First-principles data

| Formula | Case | Theory | Remark | Zero phonon line (electron capture at charge 0) [eV] | Relaxation energy (electron capture at charge 0) [eV] | Mean phonon energy (electron capture at charge 0) [meV] | Classical barrier to nonradiative capture (electron capture at charge 0) [eV] | Emission peak if radiative (electron capture at charge 0) [eV] | Emission width at 300 K (electron capture at charge 0) [eV] |
|---|---|---|---|---|---|---|---|---|---|
| alpha-quartz silica | interstitial F atom | hybrid DFT (HSE06) | a lower state may be missing; this method missed its lab check on levels | 5.76 | 1.98 | 82 | 1.80 | 3.78 | 0.99 |